Relaxed structures from a DFT study of interstitial H at the Te core of the 30° Shockley partial in CdTe (F-43m)

They can include metastable forms and reference structures, such as a clean host or a free molecule. Learned potentials proposed many of the starting structures, and made any amorphous part.

The host after the guest has left (288 Cd and 288 Te atoms), relaxed in r2SCAN:
576
Lattice="24.8616 -22.7179 1.0841 23.4425 22.7179 -1.3517 0 0 18.5481" pbc="T T T"
Cd 33.192 11.868 -0.674
Te 14.412 10.851 -0.649
Te 30.53 10.883 -0.555
Te 19.842 7.079 -0.473
Te 27.9 7.083 -0.45
Cd 30.554 8.059 -0.528
Te 22.493 10.855 -0.482
Cd 17.099 11.777 -0.541
Cd 25.17 11.807 -0.486
Te 17.124 14.637 -0.544
Te 25.178 14.645 -0.464
Cd 19.819 15.563 -0.468
Cd 27.858 15.613 -0.516
Cd 27.969 4.253 -0.352
Cd 22.518 8.013 -0.438
Te 19.877 18.413 -0.388
Te 27.888 18.446 -0.43
Cd 22.575 19.375 -0.369
Te 30.878 -0.518 -0.125
Cd 25.519 0.463 -0.135
Cd 33.486 0.511 -0.125
Cd 31.103 -3.359 0.113
Cd 23.023 -3.313 0.051
Te 33.914 -8.042 0.248
Te 36.617 -4.211 0.209
Cd 15.002 -3.336 0.223
Cd 36.598 -7.097 0.331
Cd 12.396 -7.038 0.53
Te 12.34 -4.22 0.585
Cd 39.327 -3.385 0.61
Te 9.739 -8.037 0.722
Cd 7.135 -3.315 0.841
Te 39.588 -0.506 0.907
Te 47.579 -0.498 0.87
Cd 44.938 0.472 0.921
Te 7.269 -0.475 1.042
Cd 4.625 0.495 1.046
Te 4.898 3.327 1.34
Cd 39.961 4.373 1.32
Cd 7.617 4.252 1.414
Te 39.941 7.174 1.392
Te 7.664 7.106 1.488
Cd 37.231 0.756 1.574
Te 37.259 3.51 1.641
Cd 10.367 8.008 1.605
Cd 34.548 8.133 1.626
Te 34.541 10.941 1.638
Te 13.165 3.271 1.702
Cd 13.072 11.8 1.662
Cd 15.837 4.227 1.841
Te 15.787 7.08 1.761
Te 31.912 7.113 1.787
Cd 18.472 8.002 1.838
Te 18.457 10.855 1.784
Te 26.515 10.864 1.831
Cd 21.141 11.788 1.834
Cd 29.184 11.831 1.769
Te 21.161 14.635 1.85
Te 29.182 14.659 1.799
Cd 31.943 4.293 1.873
Te 23.876 7.079 1.887
Cd 26.544 8.03 1.867
Cd 23.848 15.588 1.859
Te 23.899 18.428 1.942
Cd 26.587 19.406 1.905
Te 21.29 3.302 1.963
Te 29.32 3.286 1.973
Cd 23.955 4.24 1.984
Cd 13.668 0.464 2.075
Te 18.847 -0.471 2.203
Te 26.874 -0.499 2.193
Te 34.869 -0.508 2.205
Cd 21.5 0.469 2.167
Cd 29.521 0.46 2.178
Te 24.382 -4.26 2.376
Te 32.495 -4.276 2.448
Cd 18.997 -3.299 2.413
Cd 27.053 -3.334 2.377
Te 21.722 -19.418 2.515
Cd 24.414 -18.447 2.453
Te 24.481 -15.609 2.535
Cd 27.172 -14.666 2.522
Te 27.185 -11.822 2.535
Te 29.856 -8.05 2.506
Te 21.787 -8.027 2.526
Cd 24.461 -7.095 2.483
Te 16.35 -4.265 2.546
Cd 35.183 -3.377 2.493
Cd 19.186 -14.614 2.616
Te 19.154 -11.796 2.648
Te 35.247 -11.847 2.649
Cd 21.832 -10.856 2.563
Cd 29.875 -10.902 2.565
Cd 16.416 -7.082 2.633
Cd 32.541 -7.139 2.563
Te 37.945 -8.044 2.667
Cd 13.773 -10.83 2.811
Te 13.743 -8.015 2.83
Cd 40.643 -7.15 2.858
Te 40.695 -4.284 2.928
Cd 43.412 -3.366 3.017
Cd 11.092 -3.271 2.995
Te 11.136 -0.459 3.017
Cd 8.414 -7.088 3.057
Te 8.427 -4.269 3.155
Te 43.587 -0.516 3.227
Cd 40.979 0.514 3.232
Te 3.291 -0.47 3.375
Cd 8.535 0.551 3.394
Cd 0.64 0.477 3.453
Te 41.192 3.315 3.622
Te 8.968 3.35 3.744
Cd 38.599 8.115 3.717
Te 11.708 7.078 3.94
Te 35.913 7.209 3.931
Cd 11.727 4.223 3.969
Cd 35.862 4.415 3.972
Te 14.412 10.844 3.992
Cd 33.187 11.873 3.967
Cd 14.409 7.972 4.081
Cd 30.553 8.059 4.108
Te 30.528 10.883 4.083
Cd 17.098 11.772 4.1
Te 17.125 14.633 4.094
Cd 27.855 15.61 4.128
Te 17.238 3.302 4.184
Te 33.293 3.313 4.197
Te 19.832 7.08 4.17
Te 27.899 7.082 4.186
Cd 22.51 8.012 4.201
Te 22.488 10.854 4.156
Cd 25.165 11.805 4.152
Te 25.175 14.642 4.175
Cd 19.819 15.561 4.17
Te 19.878 18.411 4.249
Te 27.892 18.44 4.211
Te 25.318 3.292 4.313
Cd 19.908 4.237 4.269
Cd 27.968 4.252 4.285
Cd 22.577 19.375 4.268
Te 14.916 -0.484 4.484
Te 22.861 -0.482 4.496
Te 30.876 -0.519 4.51
Cd 25.515 0.462 4.497
Cd 33.484 0.509 4.511
Cd 17.544 0.49 4.552
Te 20.354 -4.251 4.733
Te 28.423 -4.277 4.707
Cd 23.015 -3.313 4.685
Te 25.728 -19.406 4.765
Cd 28.433 -18.458 4.754
Cd 20.438 -18.433 4.842
Te 28.503 -15.611 4.838
Te 25.811 -8.04 4.806
Cd 20.43 -7.078 4.84
Cd 28.492 -7.123 4.819
Te 36.616 -4.214 4.847
Cd 31.1 -3.359 4.751
Te 20.48 -15.605 4.927
Cd 23.164 -14.651 4.858
Cd 31.205 -14.692 4.906
Te 23.161 -11.816 4.88
Te 31.221 -11.835 4.891
Cd 25.844 -10.881 4.853
Te 33.915 -8.053 4.894
Te 17.766 -8.03 4.945
Cd 15.011 -3.281 4.875
Cd 33.916 -10.923 4.976
Cd 17.807 -10.848 4.971
Cd 36.595 -7.099 4.971
Te 15.132 -11.793 5.105
Cd 12.416 -7.089 5.181
Cd 39.326 -3.386 5.247
Te 12.389 -4.283 5.271
Te 9.739 -8.032 5.369
Cd 7.137 -3.301 5.501
Te 39.587 -0.507 5.543
Te 47.585 -0.498 5.489
Cd 12.344 0.292 5.532
Cd 44.943 0.471 5.551
Te 7.254 -0.473 5.691
Cd 4.617 0.484 5.72
Te 4.896 3.318 5.988
Cd 39.959 4.373 5.955
Te 39.938 7.174 6.024
Cd 7.63 4.216 6.098
Te 7.674 7.076 6.143
Cd 37.229 0.754 6.208
Te 13.041 3.126 6.219
Te 37.258 3.508 6.276
Cd 10.389 7.949 6.301
Cd 34.544 8.121 6.26
Te 34.54 10.927 6.27
Cd 13.064 11.789 6.301
Te 15.746 6.972 6.396
Te 31.908 7.105 6.422
Te 18.436 10.814 6.421
Cd 29.178 11.826 6.407
Te 29.178 14.651 6.439
Cd 15.729 4.074 6.469
Cd 31.942 4.286 6.509
Te 23.873 7.076 6.523
Cd 18.414 7.951 6.477
Cd 26.54 8.026 6.503
Te 26.509 10.859 6.468
Cd 21.118 11.764 6.472
Te 21.148 14.615 6.487
Cd 23.833 15.576 6.497
Cd 26.582 19.389 6.548
Te 21.287 3.299 6.598
Te 29.318 3.282 6.61
Cd 23.949 4.239 6.621
Te 23.889 18.416 6.579
Te 26.871 -0.501 6.826
Te 34.867 -0.51 6.841
Cd 21.511 0.467 6.808
Cd 29.519 0.457 6.814
Te 18.87 -0.472 6.871
Te 24.377 -4.26 7.011
Cd 18.983 -3.301 7.043
Cd 27.048 -3.336 7.012
Cd 24.416 -18.449 7.091
Te 29.854 -8.056 7.145
Cd 24.454 -7.095 7.118
Te 32.493 -4.278 7.085
Cd 35.181 -3.38 7.13
Te 21.724 -19.418 7.152
Te 24.482 -15.611 7.171
Cd 27.174 -14.671 7.159
Te 27.183 -11.825 7.172
Cd 21.827 -10.853 7.198
Cd 29.875 -10.91 7.21
Te 21.78 -8.025 7.161
Cd 32.538 -7.141 7.202
Te 16.345 -4.258 7.197
Cd 19.182 -14.614 7.252
Te 35.251 -11.891 7.302
Te 19.149 -11.796 7.283
Te 37.942 -8.055 7.304
Cd 16.419 -7.064 7.265
Cd 13.784 -10.88 7.441
Te 13.773 -8.076 7.459
Cd 40.639 -7.157 7.494
Te 40.692 -4.289 7.564
Cd 11.085 -3.253 7.629
Cd 8.407 -7.079 7.708
Cd 43.408 -3.367 7.651
Te 8.418 -4.27 7.811
Te 11.264 -0.505 7.897
Te 43.586 -0.517 7.856
Cd 40.977 0.515 7.867
Te 3.251 -0.487 8.014
Cd 8.634 0.325 8.097
Cd 0.614 0.479 8.088
Te 41.189 3.317 8.26
Te 8.95 3.215 8.397
Cd 38.6 8.101 8.359
Cd 11.716 3.968 8.578
Cd 35.861 4.409 8.608
Te 11.723 6.905 8.592
Te 35.912 7.202 8.567
Te 14.401 10.807 8.622
Cd 33.18 11.851 8.599
Cd 14.377 7.929 8.694
Cd 30.549 8.046 8.744
Te 30.52 10.867 8.718
Cd 17.083 11.752 8.731
Te 17.116 14.616 8.729
Te 17.201 3.232 8.808
Te 33.291 3.309 8.835
Te 19.819 7.056 8.797
Te 27.894 7.075 8.822
Cd 22.493 7.998 8.832
Te 22.479 10.841 8.791
Cd 25.156 11.798 8.786
Te 25.169 14.634 8.81
Cd 19.808 15.552 8.804
Cd 27.848 15.612 8.763
Te 25.316 3.288 8.948
Cd 19.85 4.205 8.885
Cd 27.966 4.246 8.921
Te 19.868 18.403 8.884
Te 27.897 18.437 8.851
Cd 22.567 19.369 8.901
Te 14.819 -0.523 9.022
Te 22.87 -0.485 9.138
Te 30.874 -0.521 9.147
Cd 25.521 0.458 9.136
Cd 33.483 0.506 9.148
Cd 17.41 0.365 9.202
Te 28.42 -4.278 9.342
Cd 23.012 -3.316 9.323
Te 25.725 -19.406 9.404
Cd 28.436 -18.461 9.401
Te 25.806 -8.041 9.44
Te 20.352 -4.252 9.369
Cd 31.097 -3.361 9.388
Cd 20.436 -18.433 9.477
Te 28.502 -15.613 9.476
Cd 23.161 -14.651 9.492
Te 31.222 -11.852 9.531
Te 23.155 -11.816 9.514
Cd 25.838 -10.881 9.487
Te 33.913 -8.06 9.53
Cd 20.426 -7.077 9.48
Cd 28.488 -7.123 9.454
Te 36.615 -4.218 9.484
Cd 15.004 -3.232 9.55
Te 20.476 -15.605 9.563
Cd 31.211 -14.714 9.554
Cd 33.915 -10.93 9.609
Cd 17.804 -10.849 9.607
Te 17.763 -8.032 9.581
Cd 36.594 -7.104 9.608
Te 15.134 -11.809 9.752
Cd 12.431 -7.154 9.793
Te 12.421 -4.38 9.867
Cd 39.325 -3.388 9.883
Te 9.738 -8.062 10
Cd 7.135 -3.233 10.147
Te 47.565 -0.502 10.125
Te 39.589 -0.508 10.18
Cd 44.927 0.471 10.187
Cd 4.613 0.461 10.334
Te 7.23 -0.441 10.431
Te 4.89 3.306 10.632
Cd 39.958 4.373 10.595
Cd 7.641 4.147 10.723
Te 39.935 7.174 10.672
Cd 37.231 0.751 10.847
Te 7.682 7.026 10.78
Te 37.257 3.506 10.915
Cd 10.393 7.917 10.885
Cd 34.544 8.112 10.897
Te 34.538 10.917 10.906
Cd 13.062 11.775 10.927
Te 13.144 3.157 10.962
Te 15.771 7.034 11.028
Cd 29.169 11.807 11.041
Cd 15.792 4.165 11.087
Cd 31.941 4.282 11.147
Te 31.906 7.1 11.06
Cd 18.447 7.976 11.108
Cd 26.534 8.017 11.138
Te 18.444 10.833 11.056
Te 26.499 10.849 11.103
Cd 21.127 11.773 11.107
Te 21.148 14.621 11.122
Te 29.16 14.629 11.072
Cd 23.833 15.578 11.131
Te 21.276 3.3 11.217
Te 29.317 3.28 11.247
Te 23.866 7.071 11.155
Te 23.881 18.417 11.214
Cd 26.571 19.393 11.169
Cd 23.94 4.234 11.251
Cd 13.53 0.277 11.372
Cd 21.522 0.474 11.446
Te 18.888 -0.491 11.492
Te 26.874 -0.502 11.467
Te 34.868 -0.511 11.478
Cd 29.521 0.456 11.452
Te 24.378 -4.262 11.648
Cd 27.048 -3.336 11.649
Te 10.932 -0.705 11.564
Cd 24.41 -18.448 11.725
Te 32.492 -4.279 11.72
Cd 19.006 -3.313 11.698
Te 21.718 -19.419 11.788
Te 24.477 -15.609 11.806
Cd 27.169 -14.668 11.792
Te 27.18 -11.823 11.806
Cd 21.824 -10.856 11.835
Cd 29.872 -10.908 11.838
Te 29.852 -8.055 11.779
Te 21.779 -8.028 11.798
Cd 24.453 -7.097 11.755
Cd 32.537 -7.142 11.835
Te 16.369 -4.286 11.827
Cd 35.18 -3.381 11.765
Cd 19.18 -14.614 11.89
Te 35.252 -11.918 11.925
Te 19.145 -11.796 11.922
Te 37.94 -8.065 11.938
Cd 16.416 -7.096 11.91
Cd 13.784 -10.898 12.09
Te 13.771 -8.095 12.108
Cd 40.636 -7.162 12.128
Te 40.69 -4.293 12.2
Cd 11.094 -3.364 12.219
Cd 8.388 -7.115 12.328
Cd 43.406 -3.37 12.288
Te 8.397 -4.315 12.435
Te 43.586 -0.519 12.499
Cd 40.978 0.512 12.506
Te 3.216 -0.483 12.637
Cd 0.585 0.483 12.724
Te 41.188 3.315 12.898
Cd 8.835 0.365 12.967
Cd 38.598 8.11 13.006
Te 9.013 3.245 13.062
Cd 11.752 4.092 13.228
Cd 35.862 4.41 13.248
Te 11.731 6.985 13.233
Te 35.911 7.203 13.208
Cd 33.183 11.846 13.234
Cd 14.403 7.961 13.332
Te 14.408 10.834 13.261
Te 17.23 3.286 13.447
Te 19.832 7.07 13.436
Cd 30.55 8.046 13.381
Te 22.484 10.848 13.428
Te 30.522 10.867 13.355
Cd 17.093 11.767 13.368
Cd 25.161 11.798 13.424
Te 17.12 14.629 13.366
Te 25.165 14.634 13.446
Cd 19.815 15.558 13.441
Cd 27.844 15.605 13.394
Te 33.292 3.311 13.474
Cd 19.897 4.221 13.526
Te 27.894 7.075 13.458
Cd 22.507 8.005 13.47
Te 19.872 18.409 13.522
Te 27.874 18.432 13.48
Cd 22.57 19.374 13.539
Te 25.312 3.289 13.58
Cd 27.964 4.246 13.557
Te 14.874 -0.509 13.8
Te 22.874 -0.485 13.777
Te 30.876 -0.518 13.786
Cd 17.497 0.454 13.773
Cd 25.525 0.461 13.776
Cd 33.485 0.507 13.786
Te 25.718 -19.404 14.04
Cd 28.427 -18.451 14.023
Te 20.366 -4.261 14.021
Te 28.421 -4.275 13.978
Cd 31.098 -3.358 14.023
Cd 23.024 -3.316 13.963
Cd 20.433 -18.433 14.114
Te 28.499 -15.605 14.109
Cd 23.16 -14.651 14.129
Cd 25.838 -10.88 14.122
Te 25.807 -8.04 14.077
Cd 20.433 -7.087 14.123
Cd 28.488 -7.12 14.088
Te 36.615 -4.219 14.119
Cd 15.004 -3.313 14.123
Te 20.475 -15.605 14.2
Cd 31.211 -14.71 14.163
Te 31.222 -11.85 14.158
Te 23.156 -11.816 14.151
Cd 33.918 -10.938 14.228
Te 33.915 -8.065 14.16
Te 17.768 -8.039 14.229
Cd 36.594 -7.105 14.239
Cd 17.805 -10.856 14.25
Te 15.129 -11.799 14.412
Cd 12.428 -7.148 14.425
Te 12.407 -4.357 14.5
Cd 39.325 -3.389 14.519
Te 9.74 -8.064 14.629
Cd 7.117 -3.293 14.751
Te 39.588 -0.509 14.818
Te 47.571 -0.499 14.778
Cd 44.931 0.47 14.83
Cd 4.539 0.502 14.945
Te 7.145 -0.479 15.046
Cd 39.959 4.374 15.234
Te 4.898 3.327 15.257
Cd 7.646 4.201 15.341
Te 39.939 7.174 15.312
Te 7.675 7.066 15.41
Cd 37.232 0.754 15.486
Cd 10.385 7.957 15.53
Cd 34.547 8.123 15.536
Te 34.541 10.93 15.547
Te 13.175 3.263 15.616
Te 37.258 3.508 15.554
Cd 13.065 11.794 15.565
Cd 15.852 4.207 15.748
Te 15.788 7.066 15.671
Te 31.909 7.107 15.699
Cd 18.468 7.998 15.747
Te 18.454 10.851 15.694
Te 26.508 10.856 15.741
Cd 21.139 11.784 15.745
Cd 29.178 11.818 15.678
Te 29.169 14.642 15.705
Cd 31.942 4.288 15.784
Te 23.875 7.075 15.794
Cd 26.542 8.024 15.776
Te 21.156 14.631 15.76
Cd 23.842 15.585 15.769
Cd 26.578 19.403 15.806
Te 21.289 3.302 15.864
Te 29.317 3.284 15.884
Cd 23.954 4.238 15.891
Te 23.889 18.425 15.853
Te 10.891 -0.623 16.002
Te 18.872 -0.479 16.105
Te 26.875 -0.499 16.107
Te 34.869 -0.509 16.116
Cd 13.438 0.443 16.053
Cd 21.518 0.473 16.079
Cd 29.523 0.459 16.091
Te 24.384 -4.261 16.29
Cd 19.006 -3.306 16.33
Cd 27.054 -3.334 16.289
Te 21.716 -19.419 16.425
Cd 24.406 -18.446 16.36
Te 24.477 -15.608 16.443
Cd 27.168 -14.665 16.426
Te 27.181 -11.82 16.442
Te 29.854 -8.05 16.411
Te 21.786 -8.03 16.441
Cd 24.46 -7.096 16.395
Te 32.494 -4.275 16.355
Cd 35.183 -3.379 16.401
Cd 19.184 -14.616 16.529
Cd 21.83 -10.858 16.476
Cd 29.872 -10.902 16.464
Cd 16.414 -7.088 16.546
Cd 32.54 -7.138 16.463
Te 16.359 -4.271 16.453
Te 35.252 -11.886 16.563
Te 19.152 -11.798 16.562
Te 37.942 -8.05 16.575
Cd 13.777 -10.851 16.739
Te 13.75 -8.039 16.771
Cd 40.641 -7.154 16.766
Te 40.693 -4.286 16.838
Cd 11.056 -3.264 16.802
Cd 43.41 -3.367 16.927
Cd 8.401 -7.113 16.954
Te 8.403 -4.304 17.055
Te 43.587 -0.517 17.141
Cd 40.979 0.512 17.143
Te 3.25 -0.473 17.296
Cd 0.608 0.481 17.374
Cd 8.743 0.456 17.37
Te 41.191 3.314 17.535
Cd 38.598 8.119 17.64
Te 9.006 3.295 17.683
Te 35.912 7.21 17.846
Cd 11.752 4.137 17.889
Cd 35.862 4.417 17.885
Te 11.728 7.02 17.872
Cd 14.406 7.982 17.974
Te 17.245 3.298 18.103
Te 33.293 3.315 18.11
Te 25.318 3.293 18.222
Cd 19.917 4.232 18.174
Te 14.885 -0.527 18.33
Te 22.865 -0.482 18.413
Cd 17.515 0.471 18.406
Te 28.425 -4.276 18.618
Te 25.719 -19.402 18.674
Cd 28.424 -18.451 18.653
Te 28.495 -15.605 18.746
Te 25.814 -8.04 18.716
Cd 28.495 -7.121 18.726
Te 20.36 -4.252 18.653
Cd 20.436 -18.434 18.753
Te 20.48 -15.606 18.839
Cd 23.165 -14.652 18.769
Cd 31.194 -14.682 18.792
Te 23.162 -11.817 18.791
Te 31.218 -11.827 18.792
Cd 25.845 -10.88 18.762
Cd 20.433 -7.081 18.758
Cd 33.911 -10.908 18.862
Cd 17.809 -10.85 18.886
Te 17.767 -8.03 18.861
Te 15.131 -11.787 19.041
